| crystal | symmetry | case | theory | result | lab value |
|---|---|---|---|---|---|
| AsC5Mn2Ti4 | #194 | - | r²SCAN | net moment 0.00 μB per atom | - |
| Mo2N4Zr | #59 | - | r²SCAN | density 7.11 g/cm³; energy above competing phases -165 meV/atom; cohesive energy 6.30 eV/atom | - |
| Co5Ni | #189 | double counting: fixed, bands: r2scan, kelvin: 300 | r2SCAN+DMFT at 300 K with a fixed double counting, paramagnetic | paramagnet's gap by DMFT 0.0 eV; paramagnet's largest lasting local moment along one axis by DMFT 0.50 μB; largest instantaneous local moment along one axis by DMFT 1.56 μB | - |
| zinc-blende ILi | - | - | HSE | theoretical least direct gap 5.48 eV | ILi (NaCl structure, Fm-3m): band gap 6.1 eV |
| N8Sc3Ti5 | #166 | - | r2SCAN+DMFT at 600 K with a fixed double counting, paramagnetic | paramagnet's gap by DMFT 0.0 eV; mass enhancement by DMFT 1.16; electronic heat capacity coefficient γ by DMFT, per formula unit 12.0 mJ/(mol K²); largest instantaneous local moment along one axis by DMFT 1.43 μB; paramagnet's largest lasting local moment along one axis by DMFT 0.10 μB | - |
| TiNbMn4SnSb | P4/mmm | (110) surface | r²SCAN | surface energy 1.30 J/m² | - |
| AsCuGeHf | #129 | - | r²SCAN | bulk modulus 130 GPa | - |
| Mo5O14Cl2 | Cm | (010) surface | r²SCAN | surface energy 0.02 J/m² | - |